PBE+D3(BJ) predicts that ScB7N8 (space group Imm2) has a DOS within ~0.4 eV of E_F of 0.089 states/eV per atom. DFT-PBE gives Cr₃P (space group I4̄2m) (-3% (110) biaxial strain, out-of-plane dimension fixed) a DOS within ~0.4 eV of E_F of 0.951 states/eV per atom and a mean in-plane normal stress in the tension-positive convention of -20.71 GPa.